First-principles data

## TiO₂ (anatase, 8 f.u.) with P on 2 of the Ti sites and N on 2 of the O sites, lowest-energy config. found, stress σ = 0
DFT (LDA) results
remark: the same calculation in r2SCAN+rVV10 missed its lab check; the rutile cell is partly reconstructed; these methods wrongly put other TiO2 phases below rutile
E_rel (rutile reference): -74.7 meV per formula unit

## gaseous MgCp(SMe), name: (cyclopentadienyl)(methanethiolato)magnesium
ωB97M-V//ωB97X-D3(BJ) results
energy change of the cation on relaxation from the neutral geometry: -0.20 eV

## product complex (PC) for the ligand exchange MoF₅(g) + Al(CH₃)₃(g) → Mo(CH₃)F₄(g) + Al(CH₃)₂F(g), spin doublet
ωB97M-V//ωB97X-D3(BJ) (ωB97X-V for some structures) results
remark: not checked against measurements
H(298 K) − ΣH(free reactants, 298 K): -241.4 kJ/mol

## amorphous InGaZnO₄ (quenching rate = 270 K/ps) with one O atom replaced by F, charge -1, as a fluoride ion, with two electrons trapped near it, with F bonded to Ga at 1.90 Å, In at 2.26 Å, In at 2.27 Å
DFT-r2SCAN results
remark: a learned potential made the glass; in a larger cell the conduction band may take its electrons
highest harmonic vibrational frequency of the defect atoms (host fixed): 460 cm⁻¹
Bader charge q_Bader of that F: -0.82 e

## a free-standing (100) film of 6 cation layers cut from polar orthorhombic (Pca21) HfO2, polar axis c, with 1 × (O replaced by NH) on each face per 25 Å² cell
r2SCAN+rVV10 results
remark: not checked against measurements; sensitive to the arrangement of H; the k-mesh can miss a band edge
E_vac − E_VBM averaged over both surfaces: 5.80 eV
depth of the conduction band minimum below the vacuum level, averaged over both faces: 2.37 eV
calculated bandgap energy (counting any surface states): 3.43 eV

## monoclinic boron carbide (Cm), S on the C site (SC), lattice site of multiplicity 2 and Wyckoff letter a, bonded to 6 B, bond lengths averaging 1.74 Å
r2SCAN with HSE06 band edges results
ZPL energy for hole capture by the +1 charge state: 2.16 eV
reorganization energy for hole capture by the q = +1 defect: 0.37 eV
mean phonon energy E_ph for capture of a hole by the +1 charge state: 75 meV
Huang–Rhys factor S (lower bound, hole capture, q = +1): 5.0
classical barrier height E_b for nonradiative h⁺ capture at q = +1: 2.14 eV
spectral width of the emission at T = 300 K (h⁺ capture, initial q = +1): 0.42 eV

## reaction Ru(EtCp)(dmpd)* → Ru(cyclo[C(CHCH3)CHCHCHCH])(dmpd)* + H* on Ru(0001) precovered with 5.0 O per nm², 1.59 nm² cell, dmpd: 2,4-dimethylpentadienyl
harmonic transition-state theory on optB88-vdW//rev-vdW-DF2 results
remark: the same calculation in rev-vdW-DF2 missed its lab check on clean surfaces' barriers; the barrier may be too high, as the path starts above the reactants' lowest state; any barrier to entering the layer is left out; may be too fast, as any rise to the separated fragments isn't counted
common logarithm of the reaction probability per surface collision from the gas phase at 300 °C, layer blocking not included: 0.0

## wurtzite AlN (P63mc), vacancy of Al, charge -1, spin 1, about Cs symmetry, nucleus: Al with 4 N at 1.87 to 1.90 Å, 1.87 Å from the atom with the most spin
PBEsol on HSE06 geometries results
aluminum-27 nuclear quadrupole coupling eQV_zz/h: 3.93 MHz
Voronoi atomic spin population ρ: 0.002 electrons

## aqueous conversion of [Ga(C2H7O7P2)(H2O)4]²⁺ (octahedral, singlet, ligand bound by 2 phosphoryl O, protonated at alcohol O and phosphoryl O ×3) to [Ga(C2H7O7P2)(H2O)5]²⁺ (octahedral, singlet, ligand bound by 1 phosphoryl O, protonated at alcohol O and phosphoryl O ×3), balanced by liquid water; ligand, in any protonation state: 1-hydroxyethane-1,1-diphosphonate
PBE0-D3(BJ)/SMD//B3LYP-D4 with no outer waters results
remark: not checked against measurements
ΔG° at 25 °C: 5.6 kJ/mol

## indium-doped TiO₂ anatase with interstitial hydrogen (2 In in place of Ti and 2 H_int in 8 formula units), lowest in energy of the arrangements tried, cell shape and volume relaxed, space group P1, parent anatase cell axes with a ≤ b
DFT-PBEsol results
remark: not checked against measurements; includes local shifts around the defects
mean polar displacement Δ_Ti along a: 0.014 angstrom
site-averaged Ti polar displacement δ_b: 0.036 angstrom
average polar displacement of Ti along c: 0.037 angstrom
ionic polarization calculated from formal charges: 2.8 μC/cm2

## pristine Si(001)(2×1), band of the wag of AsH2 bonded to Ge (one mode per cell) at the reacting site after the step AsH3(g) → AsH2* + H* (at neighbouring atoms of two dimers in one row (bare Ge and bare Ge)), 2.4 nm² per periodic cell
DFT-PBEsol results
remark: the product may have lower forms
harmonic frequency: 559 cm⁻¹

## theta-phase CuAl₂, (101)[010] symmetric tilt GB, Mo on Al site, ground-state solute position, one solute per 0.92 nm² of boundary
DFT-r2SCAN results
remark: a lower structure of the clean boundary exists
nearest Al neighbor distance of the Mo solute: 2.59 angstrom
nearest Cu neighbor distance of the Mo solute: 2.83 angstrom
QTAIM charge of the Mo solute: -0.88 e
volume of the Voronoi polyhedron around the Mo solute: 16.4 Å3

## the reaction CH4* → CH3* + H* on Cu(111)
harmonic transition-state theory on r2SCAN+rVV10//rev-vdW-DF2 results
remark: the same calculation in rev-vdW-DF2 missed its lab check on barriers
log10 of the rate constant of the forward reaction in s⁻¹ at 200 °C: -3.1
log10 of the rate constant of the forward reaction in s⁻¹ at 300 °C: -0.7
log10 of the rate constant of the forward reaction in s⁻¹ at 400 °C: 1.0
300 °C reverse rate constant per site at unit coverages, log10(k/s⁻¹): 5.1
base-10 logarithm of the reactive sticking coefficient at 300 °C: -11.8

## one vanadium atom on an unsupported 1H-TaS₂ monolayer with a pair of sulfur vacancies stacked directly above one another in the two faces
rev-vdW-DF2 results
remark: the same calculation in r2SCAN+rVV10 missed its lab check
adsorption energy at the most stable site, relative to the isolated atom (positive = bound): 5.06 eV
E_TS − E_free atom for penetration through the sheet: -3.05 eV
energy at the most stable site relative to bulk V: 0.50 eV
transition-state energy for passing through the sheet, relative to bulk V: 2.52 eV
lowest-energy-site energy with respect to an adatom on the pristine monolayer: 0.41 eV
saddle-point energy for permeation through the sheet, relative to an adatom on the pristine sheet: 2.42 eV

## hexagonal molybdenum ditelluride, Y on the Mo site (YMo)
DFT-HSE06 results
closest yttrium–tellurium distance, charge state 0: 2.91 angstrom
yttrium displacement from the lattice site in the 0 charge state: 0.01 angstrom
closest yttrium–tellurium distance, charge state -1: 2.91 angstrom
yttrium displacement from the lattice site in the -1 charge state: 0.05 angstrom
closest yttrium–tellurium distance, charge state -2: 2.90 angstrom
yttrium displacement from the lattice site in the -2 charge state: 0.05 angstrom

## amorphous In-Zn-O with In:Zn = 1:1, In atom (neighbours O at 2.09, 2.17, 2.21 and 2.26 Å; nearest metal Zn at 3.01 Å; 2.01 Å from the defect) with the most spin in its sphere at an O vacancy (charge +1; the missing O was bonded to 2 In and 1 Zn; nearest metals In at 2.0 Å, Zn at 2.1 Å, In at 2.2 Å, In at 3.1 Å and In at 3.3 Å)
HSE06 on r2SCAN geometries results
remark: a learned potential made the glass; it may ionize in a larger cell; this form is never the stable one in HSE06
s-orbital spin population in the atom's PAW sphere: 0.124 electrons
n_p↑ − n_p↓ within the atomic PAW sphere: 0.081 electrons
d contribution to the atomic spin moment inside the PAW sphere: 0.004 electrons